Computed values

| compound | system | method | remark | ω_harm of the guest (highest mode, fixed host) [1/cm] | 2nd largest harmonic wavenumber of the guest species with the host immobilized [1/cm] | 3rd highest harmonic frequency from the guest-only partial Hessian [1/cm] | guest harm. vib. freq. (4th highest, glass fixed) [1/cm] | guest harm. vib. freq. (5th highest, glass fixed) [1/cm] | guest harm. vib. freq. (6th highest, glass fixed) [1/cm] |
|---|---|---|---|---|---|---|---|---|---|
| ordinary-density a-SiO2 constructed with a bond-switching algorithm | one triplet O2 molecule, most favorable site in one cell, center to nearest glass atom 3.02 Å before insertion, shortest contact after insertion 3.02 Å for O–O, no thermal motion | r2SCAN+rVV10 | the glass is a bond-switching model; the search can miss sites where the gas takes an electron or reacts | 1630 | 110 | 100 | 70 | 60 | 50 |